Computed values

r²SCAN gives Ca$_2$Ag$_2$Al$_5$Ga in Amm2, no. 38 a formation enthalpy of -0.35 eV atom⁻¹. LDA gives Mg$_2$Cd$_3$STe$_4$ in R3m, no. 160 (remark: doubtful: it includes the strain energy of another functional's geometry) a formation enthalpy of -0.61 eV atom⁻¹. PET-OMat-S (machine-learned potential) gives CoNi2B in P1 (remark: doubtful: the cells may differ in a second way, such as a distortion that only some of them made, so their differences needn't come from the stated change) a formation enthalpy of -0.17 eV atom⁻¹. LDA predicts that HfRhPtIn in I$\bar{4}$m2, no. 119 (remark: doubtful: it includes the strain energy of another functional's geometry) has a formation enthalpy of -0.81 eV atom⁻¹. HSE06 gives ordered Al$_{0.25}$In$_{0.75}$O in Amm2, no. 38 a formation enthalpy of -1.69 eV atom⁻¹. HSE06 gives Ta4WMo5 in P4/mmm (remark: doubtful: it includes the strain energy of another functional's geometry) a formation enthalpy of -0.19 eV atom⁻¹. HSE06 gives Fe$_2$Co$_2$PtNi in P$\bar{3}$m1, no. 164 (remark: doubtful: it includes the strain energy of another functional's geometry) a formation enthalpy of -0.39 eV atom⁻¹. r²SCAN gives Zn$_3$Ga$_5$ in R$\bar{3}$m, no. 166 a formation enthalpy of 0.10 eV atom⁻¹. PET-OMat-S (machine-learned potential) gives Co$_2$Ru$_4$Ge$_2$Si in Amm2, no. 38 a formation enthalpy of -0.11 eV atom⁻¹. HSE06 gives YZr$_5$In$_6$ in Immm, no. 71 (remark: doubtful: it includes the strain energy of another functional's geometry) a formation enthalpy of -0.41 eV atom⁻¹. r²SCAN predicts that Sr$_2$Ca$_3$Bi$_2$O$_2$ in P$\bar{4}$m2, no. 115 has a formation enthalpy of -1.97 eV atom⁻¹. optB88-vdW gives Zr3TiPd12 in P-3m1 (remark: doubtful: it includes the strain energy of another functional's geometry) a formation enthalpy of -0.77 eV atom⁻¹. HSE06 gives Sr$_3$Sn$_5$ in Cmcm, no. 63 a formation enthalpy of -0.58 eV atom⁻¹. PET-OMat-S (machine-learned potential) gives Ti$_2$V$_6$C$_4$AsP$_3$ in Cm, no. 8 a formation enthalpy of -0.76 eV atom⁻¹. PBEsol predicts that TiAl2Cu2 in R-3m has a formation enthalpy of -0.18 eV atom⁻¹. r2SCAN+SOC gives Mg$_5$Rh$_6$Bi in Cmmm, no. 65 (remark: doubtful: it includes the strain energy of another functional's geometry) a formation enthalpy of -0.47 eV atom⁻¹. PBEsol gives Hf$_2$Co$_4$Ga$_3$ in C2/m, no. 12 a formation enthalpy of -0.44 eV atom⁻¹. PET-OMat-S (machine-learned potential) gives FeTi$_2$Si$_2$ in C2/m, no. 12 a formation enthalpy of -0.72 eV atom⁻¹. HSE06 predicts that Ta$_2$Mo$_9$ in P$\bar{1}$, no. 2 (remark: doubtful: it includes the strain energy of another functional's geometry) has a formation enthalpy of -0.11 eV atom⁻¹. vdW-DF gives ScNi2P2 in I4/mmm (remark: doubtful: it includes the strain energy of another functional's geometry) a formation enthalpy of -0.80 eV atom⁻¹. PBEsol predicts that Y$_3$Mn$_4$Sn$_4$ in Immm, no. 71 has a formation enthalpy of -0.29 eV atom⁻¹. PBEsol predicts that Mg$_2$GeSiO$_6$ in P2$_1$/c, no. 14 has a formation enthalpy of -2.44 eV atom⁻¹. WC gives La$_2$MoO$_6$ in I4$_1$/acd, no. 142 (remark: doubtful: it includes the strain energy of another functional's geometry) a formation enthalpy of -3.14 eV atom⁻¹. PET-MAD-S 1.6 (machine-learned potential) gives BeCu3Se2Te2 in C2 a formation enthalpy of -0.25 eV atom⁻¹.